First-principles data

α-cristobalite SiO2(101) with 2.4 OSiMe3 and 2.4 OH per nm², C atom (in a molecule with no bond to the surface; bonded to 3 H and C) of intact adsorbed EtCOOH, coverage 0.61 per nm² | r2SCAN ΔSCF on r2SCAN+rVV10 geometries (remark: not checked against measurements; one of several forms of this termination; at best metastable, as a reacted form is lower) | core-level C 1s binding-energy shift relative to C bonded to 3 H and C in gaseous EtCOOH -0.92 eV | initial-state part of the C 1s shift (relative to C bonded to 3 H and C in gaseous EtCOOH) -0.03 eV | final-state (screening) part of the C 1s shift (relative to C bonded to 3 H and C in gaseous EtCOOH) -0.89 eV